Calculated properties

r²SCAN predicts that an O atom (neighbours Zn at 1.94 Å (which has 4 O), Zn at 2.00 Å (5 O), Zn at 2.03 Å (5 O), In at 2.29 Å (6 O); 3.51 Å from the defect) at an O vacancy holding one H (charge -1; as H on metal; the missing O was bonded to 1 In, 1 Ga and 1 Zn; nearest metals Ga at 1.8 Å, Zn at 2.1 Å, In at 2.6 Å, Zn at 2.7 Å and Zn at 3.3 Å) in amorphous InGaZnO4 (remark: such values missed their lab check; a learned potential made the glass; it may ionize in a larger cell; metals trap two of the electrons, and in HSE06 such forms are almost never as stable as charge +1; includes a lasting rearrangement of the glass) has an electric quadrupole coupling constant C_Q of the O-17 nucleus of 3.00 MHz and an electric field gradient asymmetry parameter of 0.09.